Calculated properties

N on O's site in ZrSnO3 [P21/c] was studied in r2SCAN+rVV10, against HSE06's band edges, where its depth of N's deepest level equals 0.18 eV and its defect's acceptor level, above the valence-band top equals 0.18 eV.